| Formula | Symmetry | measured | Theory | Remark | Result |
|---|---|---|---|---|---|
| MoSe2 (molybdenum diselenide) | Pa-3 | MoSe2 (P63/mmc): formation enthalpy = -234.4 kJ/mol (298 K, fluorine combustion calorimetry) | AM05 | doubtful: it includes the strain energy of another functional's geometry | ΔEf -0.1 eV atom⁻¹ |
| Sc2FeCo3 | P63/mmc | - | r2SCAN meta-GGA | doubtful | C44 36.09 GPa; Hill-averaged Poisson ratio 0.377; polycrystalline P-wave velocity 5.353 km s⁻¹; aggregate shear-wave velocity VS 2.378 km s⁻¹; Debye temperature from elastic wave velocities 331.4 K |